At the RPBE level, carbon occupying interstitial sites at the (110) twin boundary of MnP-structured NiSi (areal solute density 1.47 atoms/nm²) (remark: not checked against measurements) shows a ΔE<sub>seg</sub>, most stable site, referenced to the like site in bulk NiSi (negative for binding) of -0.67 eV.